crystal & case & theory & remark & initial-state oxygen 1s core-electron binding energy minus its mean value in the film without defects [eV] & initial-state O 1s core-level binding energy shift relative to the same atom in the defect-free structure [eV] \\
\hline
indium zinc oxide (amorphous, 1 In per 5 Zn) & O atom (bonded to 1 In and 3 Zn; 3.62 Å from the defect) at interstitial H (charge -1; as a hydroxyl; nearest metals Zn at 2.4 Å, Zn at 2.6 Å, Zn at 2.7 Å, Zn at 2.9 Å and Zn at 3.0 Å) & r2SCAN & not checked against measurements; a learned potential made the glass; it may ionize in a larger cell; metals trap two of the electrons, and in HSE06 such forms are almost never as stable as charge +1; without the cell's charged background, about 0.2 eV higher per unit of positive charge; with the core hole its sign may differ & -0.36 & -0.36 \\
indium gallium oxide (amorphous, 1 In per 1 Ga) & O atom (bonded to 2 In and 2 Ga; 2.79 Å from the defect) at an O vacancy with one H 3.2 Å away (charge -1; as H on metal; the missing O was bonded to 1 In and 2 Ga; the metals nearest to the vacant site are In at 1.7 Å, Ga at 1.7 Å, Ga at 2.2 Å, Ga at 2.6 Å and Ga at 3.5 Å) & r2SCAN & not checked against measurements; a learned potential made the glass; metals trap two of the electrons, and in HSE06 such forms are almost never as stable as charge +1; includes a lasting rearrangement of the glass; without the cell's charged background, about 0.2 eV higher per unit of positive charge; with the core hole its sign may differ & -0.04 & 0.12 \\
amorphous In-Ga-Zn oxide (In:Ga:Zn = 3:1:1) & O atom (bonded to 2 In and 2 Zn; 3.17 Å from the defect) at interstitial H (charge +1; as a hydroxyl; nearest metals In at 2.4 Å, Zn at 2.5 Å, Zn at 2.6 Å, In at 2.6 Å and In at 2.6 Å) & r2SCAN & not checked against measurements; a learned potential made the glass; without the cell's charged background, about 0.2 eV higher per unit of positive charge; with the core hole its sign may differ & -0.28 & 0.00 \\
a-In–Ga–Zn–O with cation ratio In:Ga:Zn = 1:2:1 & O atom (bonded to 1 In, 2 Ga and 1 Zn; 2.98 Å from the defect) at interstitial H (charge +1; as a hydroxyl; nearest metals Ga at 2.4 Å, Ga at 2.5 Å, Zn at 2.9 Å, In at 3.1 Å and Ga at 3.2 Å) & r2SCAN & not checked against measurements; a learned potential made the glass; without the cell's charged background, about 0.2 eV higher per unit of positive charge; with the core hole its sign may differ & 0.04 & 0.14 \\
amorphous InGaZnO4 (a-InGaZnO4) & O atom (bonded to 2 Ga and 1 Zn; 2.92 Å from the defect) at an O vacancy (charge +2; the missing O was bonded to 1 In, 1 Ga and 2 Zn; nearest metals Zn at 2.2 Å, Zn at 2.4 Å, Ga at 2.5 Å, In at 2.6 Å and Ga at 3.5 Å) & r2SCAN & not checked against measurements; a learned potential made the glass; without the cell's charged background, about 0.2 eV higher per unit of positive charge; with the core hole its sign may differ & 0.18 & 0.16 \\
indium gallium oxide (amorphous, 1 In per 5 Ga) & O atom (bonded to 1 In and 2 Ga; 2.58 Å from the defect) at an O vacancy (charge 0; the missing O was bonded to 2 In and 2 Ga; nearest metals Ga at 1.0 Å, Ga at 2.2 Å, In at 2.2 Å, In at 2.8 Å and Ga at 3.2 Å) & r2SCAN & not checked against measurements; a learned potential made the glass; with the core hole its sign may differ & 0.46 & 0.30 \\
indium zinc oxide (amorphous, 5 In per 1 Zn) & O atom (bonded to 2 In and 2 Zn; 3.12 Å from the defect) at an O vacancy holding one H (charge -1; as H on metal; the missing O was bonded to 4 In; nearest metals In at 1.9 Å, In at 2.0 Å, In at 2.3 Å, In at 2.9 Å and Zn at 3.7 Å) & r2SCAN & not checked against measurements; a learned potential made the glass; it may ionize in a larger cell; metals trap two of the electrons, and in HSE06 such forms are almost never as stable as charge +1; without the cell's charged background, about 0.2 eV higher per unit of positive charge; with the core hole its sign may differ & 0.17 & 0.11 \\
amorphous Ga-Zn oxide (Ga:Zn = 2:1) & O atom (bonded to 1 Ga and 2 Zn; 2.91 Å from the defect) at an O vacancy with one H 2.3 Å away (charge -1; as H on metal; the missing O was bonded to 2 Ga and 1 Zn; the metals nearest to the vacant site are Zn at 1.2 Å, Ga at 1.7 Å, Ga at 2.5 Å, Ga at 3.0 Å and Ga at 3.1 Å) & r2SCAN & not checked against measurements; a learned potential made the glass; metals trap two of the electrons; without the cell's charged background, about 0.2 eV higher per unit of positive charge; with the core hole its sign may differ & -0.67 & -0.19 \\
amorphous In-Ga-Zn oxide (In:Ga:Zn = 2:3:1) & O atom (bonded to 2 In and 2 Zn; 3.87 Å from the defect) at interstitial H (charge -1; as H on metal; nearest metals Ga at 1.7 Å, In at 1.9 Å, Ga at 2.8 Å, Ga at 3.0 Å and Ga at 3.0 Å) & r2SCAN & not checked against measurements; a learned potential made the glass; usually not the lowest form at this charge; without the cell's charged background, about 0.2 eV higher per unit of positive charge; with the core hole its sign may differ & -0.17 & -0.22 \\
a-In–Ga–Zn–O with cation ratio In:Ga:Zn = 1:4:1 & O atom (bonded to 3 Ga; 2.88 Å from the defect) at interstitial H (charge +1; as a hydroxyl; nearest metals Ga at 2.4 Å, Ga at 2.4 Å, Ga at 2.8 Å, Zn at 2.9 Å and Ga at 3.0 Å) & r2SCAN & not checked against measurements; a learned potential made the glass; without the cell's charged background, about 0.2 eV higher per unit of positive charge; with the core hole its sign may differ & 0.79 & 0.01 \\
amorphous In-Zn oxide (In:Zn = 1:2) & O atom (bonded to 2 In and 2 Zn; to 2 In and 1 Zn without the defect; 3.38 Å from the defect) at interstitial H (charge -1; as a hydroxyl; nearest metals Zn at 2.5 Å, Zn at 2.6 Å, Zn at 2.7 Å, Zn at 2.8 Å and Zn at 2.9 Å) & r2SCAN & not checked against measurements; a learned potential made the glass; it may ionize in a larger cell; metals trap two of the electrons, and in HSE06 such forms are almost never as stable as charge +1; includes a lasting rearrangement of the glass; without the cell's charged background, about 0.2 eV higher per unit of positive charge; with the core hole its sign may differ & 0.69 & 0.78 \\
gallium zinc oxide (amorphous, 1 Ga per 1 Zn) & O atom (bonded to 2 Ga and 1 Zn; 3.17 Å from the defect) at an O vacancy holding one H (charge -1; as H on metal; the missing O was bonded to 2 Ga and 1 Zn; nearest metals Zn at 1.7 Å, Ga at 1.7 Å, Ga at 2.1 Å, Zn at 3.4 Å and Ga at 3.5 Å) & r2SCAN & not checked against measurements; a learned potential made the glass; metals trap two of the electrons; without the cell's charged background, about 0.2 eV higher per unit of positive charge; with the core hole its sign may differ & 0.21 & -0.34 \\